DFT results

zinc-blende InP in F-43m, Be on In's site next to P on In's site, charge 0, Cs symmetry, local vibrational mode: the 9th highest of 13 found about its light atoms, in a phonon gap / r2SCAN (remark: further local modes may be missing) / squared amplitude of the normalized mass-weighted eigenvector on a P atom 2.27 Å from the defect Be 0.24 / fraction of the mode's kinetic energy on one P atom 2.31 Å from the defect P atom 0.19 / fractional contribution to the mode's kinetic energy from one P neighbor 2.28 Å from the defect P (top contributor of 2 such neighbors) 0.11 / mode kinetic energy fraction on the defect Be 0.10 / fraction of the mode's kinetic energy on a P atom 2.28 Å from the defect P (smaller fraction of 2 such atoms) 0.10 / mode kinetic energy fraction on the defect P 0.07
amorphous InGaO_x (In/Ga = 1/5), O atom (bonded to 1 In and 2 Ga; 3.69 Å from the defect) at interstitial H (charge -1; as a hydroxyl; nearest metals Ga at 2.5 Å, Ga at 2.5 Å, Ga at 2.6 Å, Ga at 2.6 Å and Ga at 2.9 Å) / HSE06 on r2SCAN geometries (remark: such values missed their lab check; a learned potential made the glass; metals trap two of the electrons, and in HSE06 such forms are almost never as stable as charge +1; includes a lasting rearrangement of the glass) / NQCC C_Q for ¹⁷O 5.52 MHz